Crystal; Symmetry; Theory; Hyperbolic bandwidth [eV]; avg. Im ε_inter for λ from 800 to 2500 nm
ordered Hf1.5Zr0.5CSb; P3m1, no. 156; DFT-r2SCAN; 0.00; 28
LaPd9Bi2; P4/mmm; DFT-r2SCAN; 0.00; 39
LaGa2Al6; P4/mmm, no. 123; DFT-r2SCAN; 0.00; 64
Mg6In5Sn; Immm, no. 71; DFT-r2SCAN; 0.00; 24
YPd2GeSi; P4/nmm, no. 129; DFT-r2SCAN; 0.00; 30
YMg4Pt; Pmma, no. 51; DFT-r2SCAN; 0.00; 43
CoCuSb2; P-3m1, no. 164; DFT-r2SCAN; 0.00; 29
YNi2Al2; P4/nmm, no. 129; DFT-r2SCAN; 0.00; 30
La2Ag3Zn2; Cmcm; DFT-r2SCAN; 0.00; 50
Ba2In4Ga3Sn; P-4m2, no. 115; DFT-r2SCAN; 0.00; 29
Ni3CuGe; Cmcm, no. 63; DFT-r2SCAN; 0.00; 35
CaYNi; Cmcm, no. 63; DFT-r2SCAN; 0.00; 35
Sr2NiRh3As4; P-4m2; DFT-r2SCAN; 0.00; 31
Ca2Pt3Si; R-3m, no. 166; DFT-r2SCAN; 0.00; 39
MgZn3Ga; P21/m; DFT-r2SCAN; 0.00; 71
PdCd2Ga; P63/mmc; DFT-r2SCAN; 0.10; 14
Pd2InSn; Imma, no. 74; DFT-r2SCAN; 0.00; 39
Pd6Sn2S; P-62m; DFT-r2SCAN; 0.00; 47
Na2PdP; Cmcm, no. 63; DFT-r2SCAN; 0.44; 6.8
GdNi; Cmcm, no. 63; DFT-r2SCAN; 0.00; 30
FeCo6; R-3m, no. 166; DFT-r2SCAN; 0.00; 16
Zr12TiIn3; P4/mmm, no. 123; DFT-r2SCAN; 0.00; 53
LaMgGa; Pnma, no. 62; DFT-r2SCAN; 0.00; 41
Zr2Rh; Cmcm; DFT-r2SCAN; 0.00; 48
La2RhPd4Sb3; P-4m2, no. 115; DFT-r2SCAN; 0.00; 31
Sr2Cu5Al5; Amm2; DFT-r2SCAN; 0.00; 36
ordered MgTa0.25Nb0.75N2; R-3m, no. 166; DFT-r2SCAN; 0.80; 0.54
Y2MgCoC; P4/mmm, no. 123; DFT-r2SCAN; 0.00; 27
Er5S7; C2/m; DFT-r2SCAN; 0.59; 3.3
CaPd2; P63/mmc, no. 194; DFT-r2SCAN; 0.00; 37
Mg3Pt2; C2/m, no. 12; DFT-r2SCAN; 0.00; 55
Sc2Cu6Al; P-3m1, no. 164; DFT-r2SCAN; 0.00; 53